PBE+U predicts that PbNiAsO4 (space group P-1) has a computed lowest unoccupied minus highest occupied band energy on the Brillouin-zone sampling grid (can exceed the band gap, 0 if smaller than 0.1 eV) of 1.52 eV.
DFT (PBE) predicts that NdNiGa₄ (space group Cmcm) (remark: 4f levels left out) has a computed lowest unoccupied minus highest occupied band energy on the Brillouin-zone sampling grid (can exceed the band gap, 0 if smaller than 0.1 eV) of 0.00 eV.
PBE+U gives K₄MnZn₃F₁₂ (space group R-3m) a computed lowest unoccupied minus highest occupied band energy on the Brillouin-zone sampling grid (can exceed the band gap, 0 if smaller than 0.1 eV) of 3.11 eV.
PBE+U predicts that YV4Ag3O12 (space group C2/m) has a computed lowest unoccupied minus highest occupied band energy on the Brillouin-zone sampling grid (can exceed the band gap, 0 if smaller than 0.1 eV) of 0.00 eV.
r2SCAN meta-GGA predicts that Zr₂Ni₃O₈ (space group C2/c) has a computed lowest unoccupied minus highest occupied band energy on the Brillouin-zone sampling grid (can exceed the band gap, 0 if smaller than 0.1 eV) of 0.00 eV.
PBE+U gives Na3V6O13 (space group C2/m) a computed lowest unoccupied minus highest occupied band energy on the Brillouin-zone sampling grid (can exceed the band gap, 0 if smaller than 0.1 eV) of 0.35 eV.
DFT (PBE) predicts that LaCo₉P₄ (space group I4/mcm) has a computed lowest unoccupied minus highest occupied band energy on the Brillouin-zone sampling grid (can exceed the band gap, 0 if smaller than 0.1 eV) of 0.00 eV.
PBE+U gives EuAlF4Cl (space group Pmmn) a computed lowest unoccupied minus highest occupied band energy on the Brillouin-zone sampling grid (can exceed the band gap, 0 if smaller than 0.1 eV) of 2.79 eV.
PBE+U predicts that Li₄MnNi₃O₈ (space group R-3m) has a computed lowest unoccupied minus highest occupied band energy on the Brillouin-zone sampling grid (can exceed the band gap, 0 if smaller than 0.1 eV) of 0.00 eV.
r2SCAN meta-GGA gives MnCoV₂O₆ (space group R3) a computed lowest unoccupied minus highest occupied band energy on the Brillouin-zone sampling grid (can exceed the band gap, 0 if smaller than 0.1 eV) of 0.00 eV.
r2SCAN meta-GGA gives MnInAlO₄ (space group Imma) a computed lowest unoccupied minus highest occupied band energy on the Brillouin-zone sampling grid (can exceed the band gap, 0 if smaller than 0.1 eV) of 1.74 eV.
PBE+U gives CsNiSi₃O₈ (space group C2) a computed lowest unoccupied minus highest occupied band energy on the Brillouin-zone sampling grid (can exceed the band gap, 0 if smaller than 0.1 eV) of 2.00 eV.
PBE+U gives NaFeTi₂O₆ (space group P4mm) a computed lowest unoccupied minus highest occupied band energy on the Brillouin-zone sampling grid (can exceed the band gap, 0 if smaller than 0.1 eV) of 1.82 eV.
PBE+U gives Li4TiNi3O8 (space group C2/m) a computed lowest unoccupied minus highest occupied band energy on the Brillouin-zone sampling grid (can exceed the band gap, 0 if smaller than 0.1 eV) of 0.00 eV.
PBE+U predicts that Ag₆TiMn₂F₁₈ (space group P-3m1) has a computed lowest unoccupied minus highest occupied band energy on the Brillouin-zone sampling grid (can exceed the band gap, 0 if smaller than 0.1 eV) of 0.72 eV.
DFT (PBE) predicts that Cr₃Ga₉C₅ (space group Amm2) has a computed lowest unoccupied minus highest occupied band energy on the Brillouin-zone sampling grid (can exceed the band gap, 0 if smaller than 0.1 eV) of 0.00 eV.